Simulation summary

Compound; Space group; System; Method; Remark; Result
SrCaZnP₂; Cmc2₁; -; HSE06; -; V/N 23.5 Å³ per atom
YFBr₂; -; Va_F⁰ in a sheet, simulation box of 36 atoms; HSE06; -; ionization potential 4.64 eV
ordered Hg₀.₅Zn₀.₅Se; I4̄2d; In_Zn, 1 of 8 replaced; PBEsol; -; substitutional energy 0.75 eV
Ni₅Zn₄In; P4/mmm; -; r2SCAN; -; electronic density of states near the Fermi level (within about 0.4 eV) 0.466 states/eV per atom
Mg₅RhCu₄; P4/mmm; -; r2SCAN+rVV10; -; electronic density of states near the Fermi level (within about 0.4 eV) 0.292 states/eV per atom
Ca₅Ir₃O₁₂; P6̄2m; P_O (5-fold site), 1 of 24 replaced; r2SCAN; -; substitutional energy 6.08 eV
natisite-type Na₂TiGeO₅; -; Va_O⁰ (1-fold site), 36-atom simulation cell, with respect to the elemental phases; SevenNet-0 (machine-learned potential); -; formation energy E_f 5.38 eV
MgIrZn₂(100) surface; I4/mmm; d_slab = 5.7 Å; r2SCAN+SOC; doubtful; electronic density of states near the Fermi level (within about 0.2 eV) 0.430 states/eV per atom
FeCoPt₂(100) surface; I4/mmm; d_slab = 3.8 Å; PBEsol+SOC; -; total magnetic moment per atom 1.47 Bohr magnetons per atom
Rh₂Ge(100) surface; Pnma; d_slab = 10.8 Å; r2SCAN; -; E_vac − EF 4.56 eV
Ga₅AlSb₆; Pmm2; Oᵢ⁰, 24-atom simulation cell, with respect to the elemental phases; r2SCAN+D4; doubtful: it includes the strain energy of another functional's geometry; formation energy E_f -2.32 eV
Pb₂SnSTe₂(112̄0) surface; P3̄m1; d_slab = 8.8 Å; HSEsol; -; CBM depth below vacuum 3.60 eV
Ca₃NbN₃; Cmcm; C_N (6-fold site), 1 of 12 replaced; LDA; doubtful; calculated width of the largest electronic gap close to EF 0.479 eV
ordered Y₂Si₁.₅Ge₀.₅O₇; P2₁; -; LAK; doubtful: it includes the strain energy of another functional's geometry; enthalpy of mixing ΔH_mix from the P43212 end members Y₂Ge₂O₇ and Y₂Si₂O₇ 2.903 meV atom⁻¹
Mg8N4HF3; R-3m; -; LC-ωPBE; -; median energy of optical transitions 14.81 eV
ordered Cs₀.₅Rb₀.₅LaO₂(112̄0) surface; P6̄m2; d_slab = 3.7 Å; LDA; doubtful: it includes the strain energy of another functional's geometry; surface energy σ 0.64 J m⁻²
FeRhCoGa; F4̄3m; -; PBEsol; doubtful: the average over energy may be far from the value at the Fermi level itself, and can even change the other way; "electronic density of states near the Fermi level (within about 0.4 eV) 0.794 states/eV per atom; DOS spin polarization near EF -52.19 %"
Ba₂Cu₂S₃O; Fmmm; -; PBEsol; -; enthalpy of formation -1.17 eV/atom
V₂SnO₆; P3̄1m; Va_V⁰, simulation box of 27 atoms; r2SCAN+rVV10; -; "electronic density of states near the Fermi level (within about 0.4 eV) 0.241 states/eV per atom; DOS spin polarization near EF 66.60 %; cell spin magnetic moment 1.005 Bohr magnetons; largest local spin magnetic moment μ_spin 0.446 Bohr magnetons"
ordered Hf₀.₂₅Zr₀.₇₅S₂; P2/m; 2D slab, layer count 1; r2SCAN+D3(BJ); -; calculated E_gap 1.54 eV
TiMnFeAl; F-43m; (110) surface, 8.2 Å film; GAM; doubtful; E_vac − EF 4.37 eV
Ag₃Cu₄(010) surface; Cm; d_slab = 4.1 Å; HSE06; -; calculated E_gap 0.00 eV
VHfTaC₃(110) surface; I4mm; d_slab = 8.8 Å; SOGGA; -; E_vac − EF 3.61 eV
Pd₃Ni; I4/mmm; -; PBEsol+SOC; -; "electronic density of states near the Fermi level (within about 0.2 eV) 1.667 states/eV per atom; largest local spin magnetic moment μ_spin 0.859 Bohr magnetons; highest atom-resolved orbital moment mL in absolute value 0.092 Bohr magnetons"